crystal & system & theory & remark & result \\
\hline
Mo at the coincidence interface of Ru(0001) with N-terminated wurtzite AlN(000-1) & one solute atom per 0.76 nm², matched at 4:3 surface cells, rotated by 30°, AlN strained by 0.5% and 0.5% & r²SCAN & not checked against measurements; an idealized interface, with no sites tried inside the AlN & ΔE_seg^s, bulk Ru substitutional site → Ru fracture surface (negative if segregation is favored) -0.33 eV \\
Cl impurity at the hcp-Ru Σ13(314̄0)[0001] STGB & Γ = 1/0.83 atoms/nm² & r²SCAN & not checked against measurements; the host has moments that may be an artifact & free surface segregation energy E_seg (bulk Ru substitutional reference, most stable site on either fracture surface, exothermic negative) -6.70 eV \\
Mn-segregated Ru(0001)/TiN(001) coincidence interface & one solute per 1.01 nm² of interface, lattice-matched at 16:11 surface cells with a 4.3° twist, mismatch strain of 3.1% and -0.2% taken up by TiN & r²SCAN & not checked against measurements; an idealized interface, with no sites tried inside the TiN & ΔE_seg^s, bulk Ru substitutional site → Ru fracture surface (negative if segregation is favored) -0.68 eV \\
Ni at the Ru(0001)/N-terminated WC-type TaN(0001) coincidence interface & one solute per 1.01 nm² of interface, lattice-matched at 16:13 surface cells with a 13.9° twist, mismatch strain of 2.2% and 2.2% taken up by TaN & r²SCAN & not checked against measurements; an idealized interface, with no sites tried inside the TaN; the fracture surfaces are metastable & ΔE_seg^s, bulk Ru substitutional site → Ru fracture surface (negative if segregation is favored) -0.42 eV \\
interfacial Nb in the Ru(0001)/bcc-Ta(110) coincidence-lattice supercell & one solute atom per 0.76 nm², with Ta strained 0.2% and -1.8% to fit a 6:5 surface-cell match at 19.5° rotation & r²SCAN & not checked against measurements; an idealized interface, with no sites tried inside the Ta; the conductor would break within itself first & ΔE_seg^s, bulk Ru substitutional site → Ru fracture surface (negative if segregation is favored) -0.45 eV \\
interfacial Pd in the Ru(0001)/β-Si₃N₄(0001) coincidence-lattice supercell & one solute per 1.58 nm² of interface, lattice-matched at 25:3 surface cells with a 30° twist, mismatch strain of 2.6% and 2.6% taken up by Si₃N₄ & r²SCAN & not checked against measurements; an idealized interface, with no sites tried inside the Si3N4; the fracture surfaces are metastable & ΔE_seg^s, bulk Ru substitutional site → Ru fracture surface (negative if segregation is favored) -0.90 eV \\